Calculated properties

crystal; case; functional; remark; E_ads of the molecule (negative = bound) [eV]
a-SiO₂ (4.1 OH/nm²); "tricarbonyl(trimethylenemethane)ruthenium adsorbed on a full inhibitor layer of 1,3-diisopropylimidazol-2-ylidene (bound by IiPr + H* → C9H17N2*; 0.7 per nm²), 1.45 nm² supercell"; rev-vdW-DF2//r2SCAN+rVV10; "not checked against measurements; one patch of a glass that a learned potential made; the slab has a lower form"; -0.60
a-HfO₂ (6.7 OH/nm²); "H2O adsorbed on a full inhibitor layer of octylphosphonic acid (bound by OctPO3H2 + OH* → PC8H17O3* + H* + H2O; 5.0 per nm²), 1.19 nm² supercell"; optB88-vdW//r2SCAN+rVV10; "r2SCAN+rVV10 missed its lab check on layers' densities and losses; one patch of a glass that a learned potential made"; -0.27
bare Ru(0001); "HfCl4 adsorbed on a full inhibitor layer of CF3C2H4SH (bound by CF3C2H4SH → C3H4SF3* + ½ H2; 5.7 per nm²), 1.57 nm² cell"; r2SCAN+rVV10; not checked against measurements; -0.34
bare Cu(111); "dicarbonyl(cyclopentadienyl)cobalt adsorbed on a full inhibitor layer of acetic acid (bound by AcOH → C2H3O2* + ½ H2; 6.7 per nm²), less one molecule per cell,, 1.48 nm² cell"; rev-vdW-DF2//r2SCAN+rVV10; not checked against measurements; -0.55
Si(100)-(2×1), with one H on each dimer atom, carrying the product of Si-H* + Mo(NMe2)4 → Si-Mo(NMe2)3* + HNMe2; H2 adsorbed, 1.18 nm² supercell; rev-vdW-DF2//r2SCAN+rVV10; "not checked against measurements; the precursor's own reaction is doubtful"; -0.26
clean W(110) surface; "W(CO)6 adsorbed on a full inhibitor layer of (dimethylamino)trimethylsilane (bound by SiMe3(NMe2) → SiC5H14N* + ½ H2; 2.0 per nm²), 1.48 nm² supercell"; optB88-vdW//r2SCAN+rVV10; not checked against measurements; -0.62
TiN(111) surface with 1 ML of F at the lattice positions of the next N layer; (cyclopentadienyl)tris(dimethylamido)hafnium adsorbed, 0.93 nm² supercell; RPBE//r2SCAN+rVV10; not checked against measurements; 0.52
native cobalt oxide, modelled as wurtzite CoO(0001) with 5.7 bridging OH/nm²; "tricarbonyl(trimethylenemethane)ruthenium adsorbed on a full inhibitor layer of (dimethylamino)trimethylsilane (bound by SiMe3(NMe2) + H* → SiC3H9* + C2H7N; 2.8 per nm²), less one molecule per cell,, 1.40 nm² supercell"; HSE06-D3(BJ)//r2SCAN+rVV10; not checked against measurements; -0.85
Ru(0001) surface covered by disordered RuO₂ with 3.8 OH/nm² (Ru native-oxide model); "H2O adsorbed on a full inhibitor layer of aniline (bound by aniline + OH* → C6H6N* + H2O; 3.8 per nm²), 1.57 nm² supercell"; r2SCAN+rVV10; "this method missed its lab check on layers' densities and losses; its electronic state is in doubt; one patch of a glass that a learned potential made"; -1.26
amorphous Si₃N₄ with 4.3 NH₂ and 4.3 NH per 100 Å² of surface; "bis(ethylcyclopentadienyl)ruthenium adsorbed on a full inhibitor layer of octylphosphonic acid (bound by OctPO3H2 + NH2* → PC8H18O3* + NH3; 4.3 per nm²), less one molecule per cell,, 1.16 nm² supercell"; HSE06-D3(BJ)//r2SCAN+rVV10; "not checked against measurements; one patch of a glass that a learned potential made; the reference layer relaxed to a lower form; the slab has a lower form"; -0.62